DFT results

Task: estimate the SevenNet-0 (machine-learned potential) result for thortveitite (scandium pyrosilicate) (C2/m).
Answer: formation enthalpy -3.21 eV atom⁻¹

Task: estimate the DFT (LDA) result for a (110) slab of Ti2CN (P4/mmm) (6.4 Å thick film).
Answer: work function φ 3.79 eV

Task: estimate the SCAN result for a (110) slab of PbSn4Te5 (I4/mmm) (6.4 Å thick film) (remark: doubtful: it includes the strain energy of another functional's geometry).
Answer: surface energy σ 0.13 J/m^2

Task: estimate the EAM (force field) result for the (110) surface of Au (Fm-3m) (17.3 Å film).
Answer: surface energy σ 0.98 J/m^2
Experiment gives Au (fcc, Fm-3m) a mean surface energy of 1.4 J/m² (solid surface tension).

Task: estimate the B3LYP result for TiSiCO6 (P2) (remark: doubtful: it includes the strain energy of another functional's geometry).
Answer: energy relative to the composition-weighted average of TiSi2O6 and TiC2O6 in their C222 forms -3.903 meV atom⁻¹

Q: What does hybrid DFT (HSE06) give for a Zn atom occupying an In lattice site (site 1 of 2) in InSc2N3 (Amm2) (1 out of 4) (remark: doubtful)?
A: The net magnetic moment of the simulation cell (spin only) is 0.000 Bohr magnetons and the largest local spin magnetic moment μ_spin is 0.001 Bohr magnetons.

Q: What does DFT-PBE give for TaNbC2 (P-6m2)?
A: The near-Fermi-level density of states (DOS, window half-width ≈ 0.4 eV) is 0.420 states/eV per atom, the G_VRH is 144.1 GPa, the modulus of elasticity (Hill average) is 373.9 GPa, the c11 is 573.4 GPa, the c12 is 182.1 GPa and the c13 is 164.0 GPa.

Q: What does GLLB-SC give for the (10-10) surface of 4H-ZnSe (P63mc) (6.9 Å film)?
A: The calculated band-gap energy is 2.87 eV.
Experiment gives bulk ZnSe (zincblende, F-43m) a band gap of 2.7 eV (298 K).